First-principles data

| crystal | space group | system | functional | remark | electron effective mass [m_e] | lab value |
|---|---|---|---|---|---|---|
| Li₈ZrO₆ | No. 148 | - | DFT (PBEsol) | doubtful | 1.81 | - |
| cubic CsPbF₃ | - | - | DFT-LDA | - | 0.41 | - |
| SnSiO4 | P21 | - | DFT (PBE) | - | 0.60 | - |
| MgPb2Se2Te | Imm2 | - | PW91 | doubtful | 0.26 | - |
| β-Si₃N₄ | - | +1% isotropic strain within the (0001) plane | DFT (PBEsol) | doubtful | 0.71 | Si3N4 (amorphous): electron mass 0.5 m_e (film, approximate value) |
| NaGaS₂ | No. 122 | - | DFT (PBE) | - | 0.29 | - |
| rock-salt CsBr | Fm-3m | - | r2SCAN meta-GGA | - | 0.39 | - |
| Hg₂ZnTe₃ | No. 5 | - | DFT (PBEsol) | - | 0.23 | - |